DFT results

* reaction MoCp(CO)2(NO)(g) + 5 O2(g) → Mo(s) + 6 CO2(g) + CO(g) + 5/2 H2(g) + 1/2 N2(g): RPBE//rev-vdW-DF2 (remark: this method missed its lab check, putting depositions too far uphill) electronic reaction energy -20.46 eV, reaction free energy with each gas at 1 bar (200 °C) -23.07 eV, reaction free energy with each gas at 1 bar (300 °C) -23.53 eV, reaction free energy with each gas at 1 bar (400 °C) -24.00 eV
* the reaction RuHCl(CO)3* → RuCl(CO)3* + H* on Ru(0001): RPBE//rev-vdW-DF2 (remark: a ligand is bound by another atom than usual) activation barrier from the adsorbed reactant 0.06 eV
* EtOH/Cu(111) (clean surface), adsorbed as the whole molecule, 1.14 per square nanometre: vdW-DF2 (remark: the same calculation in r2SCAN+rVV10 missed its lab check) adsorption energy (negative if bound) -0.38 eV
* gaseous GeCl3(OiPr)⁺, doublet, cation of: trichloro(isopropoxy)germane: ωB97X-D3(BJ) (remark: the ion is at best metastable) shortest Ge-Cl distance (center to ligand) 2.075 Å, longest Ge-Cl distance (center to ligand) 2.086 Å, Ge-O distance 1.889 Å, smallest Cl-Ge-Cl angle 114 degrees, largest Cl-Ge-Cl angle 116 degrees, smallest Cl-Ge-O angle 102 degrees
* dimerized Si<sub>0.5</sub>Ge<sub>0.5</sub>(100)-(2×1) with all dimer atoms singly capped by chlorine, etch step (*Si)GeCl3 → *SiCl + GeCl2(g) (GeCl2 leaving; once the site has reacted with 2 HCl), Ge site with initial bond lengths Ge–Cl 2.15, 2.16, 2.16 Å and Ge–Si 2.45 Å, 2.16 and 2.45 Å bonds cleaved, 1.22 nm² cell: HSE06-D3(BJ)//r2SCAN+rVV10 (remark: not checked against measurements; includes the strain of a crowded layer; may include the relief of strain in an etched pit; one random arrangement of the alloy) reaction energy (to the adsorbed products, before desorption) -0.16 eV
* polar orthorhombic (Pca21) HfO2 with Mg on 6.25% of the cation sites and compensating vacancies on 3.12% of the O sites, stress-free, one quasi-random Hf30Mg2O62 cell, uniform polarization reversal with the polar and spacer layers swapping roles: HSE06 on r2SCAN+rVV10 geometries (remark: not checked against measurements; may be too low, as this method's own top may lie elsewhere; another path to the same state is lower) switching barrier 74.4 meV per formula unit
* V<sub>2</sub>N (P-31m), Cu diffusion by exchange with a vacancy, V-site substitutional–vacancy pair, vacancy also on the V site: r²SCAN Bader charge of Cu (at the transition state) 0.09 e, magnetic moment of Cu (at the transition state) 0.01 μB, relaxation volume (at the transition state) 0.2 Å³, shortest Cu-N distance (at the transition state) 2.03 Å
* Ni3N (P6322): r2SCAN+rVV10//rev-vdW-DF2 (remark: not checked against measurements) harmonic free energy of formation at 200 °C (from solid Ni and N2 gas at 1 bar) 0.096 eV/atom, harmonic free energy of formation at 300 °C (from solid Ni and N2 gas at 1 bar) 0.116 eV/atom, harmonic free energy of formation at 400 °C (from solid Ni and N2 gas at 1 bar) 0.136 eV/atom
* melt-quenched amorphous InGaZnO<sub>4</sub> (quench rate 270 K/ps), O atom (neighbours Zn at 2.00 Å (which has 4 O), Ga at 2.01 Å (5 O), In at 2.06 Å (6 O), In at 2.26 Å (5 O)), sample from quench run 3, no defects, structurally rearranged to lower energy, line broadening of 1 eV, absolute energy scale set by the measured peak of ZnO: r2SCAN with a full core hole (remark: not checked against measurements; a learned potential made the glass) peak cross-section of the O K-edge absorption (1st of 3 peaks) 0.85 Mb, peak cross-section of the O K-edge absorption (2nd of 3 peaks) 1.01 Mb, peak cross-section of the O K-edge absorption (3rd of 3 peaks) 0.38 Mb
* non-crystalline Si<sub>3</sub>N<sub>4</sub> with 4.3 surface NH<sub>2</sub> and 4.3 surface NH per square nanometer, reaction N-H* + HfCp2Me2 → N-Hf(C5H5)2Me* + CH4 (HfCp2Me2 = bis(cyclopentadienyl)dimethylhafnium) at a full inhibitor layer of acetylacetone (enol) (bound by Hacac + NH2* → C5H7O2* + NH3; 3.4 per nm²), supercell area 1.16 nm², p<sub>gas</sub> = 10 Pa: transition-state theory on r2SCAN+rVV10 (remark: not checked against measurements; from a constrained structure, not a true saddle; its edge-sharing tetrahedra may be unusually reactive; one patch of a glass that a learned potential made; the final products' energy is unknown; the slab has a lower form; with estimated vibrations) log10 of the net rate per site in s⁻¹, ignoring competing reactions (150 °C) -90.8, log10 of the net rate per site in s⁻¹, ignoring competing reactions (250 °C) -74.0, log10 of the net rate per site in s⁻¹, ignoring competing reactions (350 °C) -62.6
* ZrSiO4 (I41/amd), vacancy of Zr, charge -3, spin 1/2, about Cs symmetry, nucleus: Si with 4 O at 1.60 to 1.69 Å, 1.69 Å from the atom with the most spin: HSE06 (remark: this charge is never the stable one; the state is in doubt; the isotropic part lacks core polarization) principal ²⁹Si hyperfine value (smallest in size) 30.9 MHz, principal ²⁹Si hyperfine value (middle in size) 33.5 MHz, principal ²⁹Si hyperfine value (largest in size) 34.3 MHz
* gas-phase reaction ZrF2(OH)2 → ZrF2(OH) + OH: r2SCAN-D4//PBE0-D3(BJ) (remark: not checked against measurements) bond dissociation enthalpy at 298 K 520.6 kJ/mol
* C15 NaPt2 (Fd-3m), r2SCAN structure: PBEsol mean Fermi velocity 7.63 ×10⁵ m/s
* Si–C scission (cluster: SiF<sub>3</sub>-CH<sub>3</sub>, model for: low-k OSG, etchant: aq. HF<sub>2</sub>⁻), with 3 extra explicit water molecules and 1 M etchant, via an associative route: LC-ωPBE-D3(BJ)/SMD//B3LYP-D4 (remark: this method missed its lab check) Gibbs energy of the product complex relative to the separated reactants (25 °C) -87.4 kJ/mol
* Cu<sub>3</sub>Au (Pm-3m), γ-line for a rigid shift of 1/2[110] on the (001) plane, cut between adjacent atomic planes with a spacing of 1.87 Å: PBEsol on r2SCAN geometries (remark: not checked against measurements) unstable stacking fault energy (relaxed only along the normal) 770 mJ/m², fault energy after the whole slip (relaxed only along the normal) 43.7 mJ/m²
* low-density amorphous SiO<sub>2</sub> network, one He atom, diffusion bottleneck of a single cell, in an Si9O9 ring, centered 2.86 Å from the closest atom of the guest-free glass, closest contact d(He–O) = 2.88 Å: PBE0-D3(BJ) on r2SCAN+rVV10 geometries (remark: not checked against measurements; the glass is a bond-switching model) barrier to permeation (highest point of the easiest path through the glass, relative to the free gas) -0.02 eV, barrier to diffusion (highest point of the easiest path through the glass, relative to the lowest site) 0.03 eV
* a free-standing (010) film of 8 cation layers cut from polar orthorhombic (Pca21) Hf0.5Zr0.5O2, polar axis c, Hf and Zr in alternate planes, with 2 H2O taken up on each face per 27 Å² cell: HSE06 on r2SCAN+rVV10 geometries (remark: not checked against measurements; sensitive to the arrangement of H) magnitude of the difference between its faces' vacuum levels 0.00 eV, change in ionisation energy from the bare film (from the bulk band edge, mean of both faces) -0.65 eV
* isolated Ge⁰–Kr⁰ atom pair, energies in the center-of-mass system, classical scattering by the repulsive branch of the lowest state identified: scalar-relativistic PBE0 (remark: not checked against measurements) momentum-transfer cross section (at 100 eV) 4.32 Å², momentum-transfer cross section (at 300 eV) 2.58 Å², momentum-transfer cross section (at 1000 eV) 1.41 Å², momentum-transfer cross section (at 3000 eV) 0.736 Å²
* Si–F bond rupture in liquid water by H2O attack on SiH<sub>2</sub>(SiH<sub>3</sub>)–F (a model cluster for halogen-etched Si), associative reaction in pure water with 3 more waters included explicitly: B3LYP-D4/C-PCM (remark: this method missed its lab check) Gibbs energy rise at 25 °C (between the two points that set ωB97M-V's barrier) 67.8 kJ/mol
* the gas-phase dissociative electron attachment e⁻ + WF2Cl4 → WFCl4⁻ + F: ωB97M-V//ωB97X-D3(BJ) (remark: not checked against measurements; far from the other functionals) thermochemical threshold energy at 0 K 0.37 eV
* amorphous fluorinated silicon oxide (SiOF) with 7 at.% fluorine (simulation cell Si<sub>36</sub>F<sub>8</sub>O<sub>68</sub>), reaction Si-O + H2O → Si-OH + H-O of one molecule with one Si-O bond, attack at the Si of one SiO4 unit, 1.62 Å bond taken as typical, leaving O shared by 2 Si with a bridging angle of 135°: rev-vdW-DF2 on r2SCAN+rVV10 geometries (remark: the same calculation in r2SCAN+rVV10 missed its lab check on reaction energies; the glass is a bond-switching model) reaction energy (from the free gas and the empty glass, negative if favourable) 0.43 eV
* Mo(N(CH3)2)2 adsorbed on Si-terminated Mo5Si3(110): RPBE//rev-vdW-DF2 (remark: the same calculation in rev-vdW-DF2 missed its lab check) formation energy (against Mo(s), CH4(g), NH3(g) and H2(g)) 4.98 eV
* gaseous Ru(CO)4(CNMe), name: tetracarbonyl(methyl isocyanide)ruthenium: ωB97X-D3(BJ) zero-point energy 2.216 eV
* bare W(110) surface, reaction Hf(NEtMe)4 → C12H31HfN4* + H* (by C-H scission; Hf(NEtMe)4 = tetrakis(ethylmethylamido)hafnium) at a full inhibitor layer of butanal (bound by butanal → C4H7O* + ½ H2; 4.0 per nm²), less one molecule per cell,, simulation cell cross-section 1.48 nm²: optB88-vdW//r2SCAN+rVV10 (remark: not checked against measurements) transition-state energy (relative to the separated reactants) -0.45 eV, activation barrier (from the adsorbed state) 0.91 eV, shift of the transition-state energy by the inhibitor (inhibited less uninhibited surface, each at its best site) 2.28 eV
* CH<sub>2</sub>NC(a) → CH<sub>2</sub>(a) + CN(a) at the Si-terminated NiSi<sub>2</sub>(111) surface: optB88-vdW//rev-vdW-DF2 (remark: the same calculation in rev-vdW-DF2 missed its lab check) activation barrier from the adsorbed reactant 0.93 eV
* HfCl<sub>4</sub> adsorbate on a clean GaP(110) substrate, adsorbed as the whole molecule, 0.80 per square nanometre: ωB97M-V//r2SCAN+rVV10 (remark: the same calculation in r2SCAN+rVV10 missed its lab check) adsorption energy (negative if bound) -1.55 eV
* the gas-phase dissociative ionization e⁻ + SeBr → Se + Br⁺ + 2 e⁻: B2GP-PLYP-D3(BJ)//ωB97X-D3(BJ) (remark: not checked against measurements) thermochemical threshold energy at 0 K 13.92 eV
* tetragonal (P42/nmc) ZrO2 with uncompensated vacancies on 3.12% of the O sites, stress-free, Zr32O62 cell: r2SCAN+rVV10 mean Born effective charge of Zr 5.36 e, mean Born effective charge of O -2.77 e
* originally bare cubic-phase TaN(100) in which 5.2 N per nm² were replaced by 3 Cl apiece, 0.77 nm^2 surface supercell: r2SCAN+rVV10 (remark: a rebuilt layer, which a real surface needn't reach; r2SCAN+rVV10's magnetism here may be an artefact; the slab may be too thin; the starting surface has a lower form) mean Bader charge before the modification (surface Ta bonded to 1 Cl of the added atoms) 1.94 e, mean Bader charge after the modification (surface Ta bonded to 1 Cl of the added atoms) 1.97 e, mean length of the intact back bonds to N before the modification (surface Ta bonded to 1 Cl of the added atoms) 2.198 Å, mean length of the intact back bonds to N after the modification (surface Ta bonded to 1 Cl of the added atoms) 2.197 Å
* amorphous phase of In-Ga-Zn-O with 3:1:2 cation stoichiometry, Zn atom (bonded to 4 O; 3.75 Å from the defect) at an O vacancy (charge 0; the missing O was bonded to 2 In, 1 Ga and 1 Zn; nearest metals Ga at 1.5 Å, In at 1.9 Å, Zn at 2.0 Å, In at 2.6 Å and Ga at 3.0 Å): LAK on r2SCAN geometries (remark: such values missed their lab check; a learned potential made the glass) quadrupole coupling C_Q of ⁶⁷Zn -13.5 MHz
* the first transition state in the aqueous cleavage of the Ga-O bond of Ga(OH)2(H2O)-OSn(OH)3 (a cluster model of an oxide of In, Ga, Zn or Sn, such as IGZO or ITO) by H2O2 (keeping its O-O bond), 3 further explicit waters, etchant at 1 mol/L, a path on which the metal first binds the new group; at this point: Ga-O forms and H transfer: B3LYP-D4/C-PCM Ga-O distance (bond to the leaving group) 1.901 Å, magnitude of the imaginary frequency 70 cm-1, Ga-O distance (forming bond) 2.393 Å, angle between the forming bond and the bond to the leaving group 78 degrees
* H_i near the a-Al<sub>2</sub>O<sub>3</sub>/a-In<sub>3</sub>GaZn<sub>2</sub>O<sub>8</sub> interface, d = 6.8 Å from interface 2 into a-In<sub>3</sub>GaZn<sub>2</sub>O<sub>8</sub>, bonding: 1 O (q = +1), 1 In + 1 Zn (q = -1): r²SCAN (remark: one site in one model; one charge is only metastable; the same calculation in HSE06 missed its lab check) transition level above valence band of amorphous In3GaZn2O8 (+1/-1) 2.54 eV